DFT results

We ran SCAN on ordered W₀.₅Mo₀.₅Si (P6̄m2) and found that its ΔEf is -0.11 eV/atom.
We ran rVV10 on ordered Ba₀.₈Ca₀.₂Te (I4/mmm) (remark: doubtful: it includes the strain energy of another functional's geometry) and found that its ΔEf is -1.76 eV/atom.
We ran MACE-MPA-0 (machine-learned potential) on Sn₂NiLaGe (I4mm) and found that its average volume per atom is 22.6 Å3/atom.
When Sc₂ZnGeN₄ (I4̄) is calculated with r²SCAN, the min. optical phonon freq. at Γ (imag. as negative) is 176.9 cm^-1.